{"formula": "ZrNi4In", "sg": "F-43m", "case": "(311) surface", "xc": "DFT (r2SCAN)", "surface energy σ [J/m^2]": 2.0}
{"formula": "Zr3AlSi5", "sg": "Cmcm", "case": "(130) surface", "xc": "DFT (r2SCAN)", "surface energy σ [J/m^2]": 1.8}
{"formula": "ThRuGaH2", "sg": "P6_3/mmc", "case": "(10-13) surface", "xc": "DFT (r2SCAN)", "surface energy σ [J/m^2]": 1.3}
{"formula": "Sc2SiAs", "sg": "Cmcm", "case": "(010) surface", "xc": "DFT (r2SCAN)", "surface energy σ [J/m^2]": 0.8}
{"formula": "Cu3Mn2Ta2O12", "sg": "Pn-3", "case": "(110) surface", "xc": "r2SCAN+U", "remark": "may be polar", "surface energy σ [J/m^2]": 1.5}
{"formula": "Cu2(SeO2)(SeO4)2", "sg": "P1", "case": "(001) surface", "xc": "r2SCAN+U+rVV10", "surface energy σ [J/m^2]": 0.2}
{"formula": "La7ThTa7SiO32", "sg": "P1", "case": "(321) surface", "xc": "DFT (PBEsol)", "surface energy σ [J/m^2]": 1.0}
{"formula": "CuGa15As15I", "sg": "Cm", "case": "(110) surface", "xc": "DFT (r2SCAN)", "surface energy σ [J/m^2]": 0.6}
{"formula": "Bi3Mn2SbSeS7", "sg": "Cm", "case": "(001) surface", "xc": "r2SCAN+rVV10", "surface energy σ [J/m^2]": 0.3}
{"formula": "InAlN2", "sg": "Pna21", "case": "(110) surface", "xc": "DFT (r2SCAN)", "surface energy σ [J/m^2]": 1.9}
{"formula": "MgNb2Ir2Zn3", "sg": "I-42d", "case": "(110) surface", "xc": "DFT (r2SCAN)", "surface energy σ [J/m^2]": 2.0}
{"formula": "ScGa3N4", "sg": "Pmn2_1", "case": "(230) surface", "xc": "DFT (r2SCAN)", "surface energy σ [J/m^2]": 1.7}
{"formula": "AgSbO3", "sg": "R-3c", "case": "(0001) surface", "xc": "DFT (r2SCAN)", "surface energy σ [J/m^2]": 1.1}
{"formula": "LaCuSb2", "sg": "I4/mmm", "case": "(114) surface", "xc": "DFT (r2SCAN)", "surface energy σ [J/m^2]": 0.8}
{"formula": "BiAs3O9", "sg": "Cc", "case": "(110) surface", "xc": "DFT (r2SCAN)", "surface energy σ [J/m^2]": 0.7}
{"formula": "Cu2CdSiTeS3", "sg": "Cm", "case": "(010) surface", "xc": "DFT (r2SCAN)", "surface energy σ [J/m^2]": 0.5}
{"formula": "NbW2B", "sg": "Pmmn", "case": "(110) surface", "xc": "DFT (r2SCAN)", "surface energy σ [J/m^2]": 3.4}
{"formula": "Re2Al", "sg": "I4/mmm", "case": "(001) surface", "xc": "DFT (r2SCAN)", "surface energy σ [J/m^2]": 2.9}
{"formula": "MnWSb7(BF4)7F36", "sg": "Cmm2", "case": "(111) surface", "xc": "r2SCAN+rVV10", "surface energy σ [J/m^2]": 0.1}
{"formula": "alpha-Mg2V2O7", "sg": "P2_1/c", "case": "(10-1) surface", "xc": "DFT (r2SCAN)", "surface energy σ [J/m^2]": 0.7}
{"formula": "Th2Ni2Bi", "sg": "P4/mbm", "case": "(221) surface, no spin", "xc": "DFT (r2SCAN)", "surface energy σ [J/m^2]": 1.1}
{"formula": "Ti6Co8Be15", "sg": "Fm-3m", "case": "(311) surface", "xc": "DFT (r2SCAN)", "surface energy σ [J/m^2]": 2.6}
{"formula": "Ba23HgSb8(BO3)8", "sg": "Cm", "case": "(010) surface", "xc": "DFT (r2SCAN)", "remark": "perhaps lowered by a distortion", "surface energy σ [J/m^2]": 0.6}
{"formula": "PbSeO4", "sg": "C2/c", "case": "(14-1) surface", "xc": "r2SCAN+rVV10", "surface energy σ [J/m^2]": 0.5}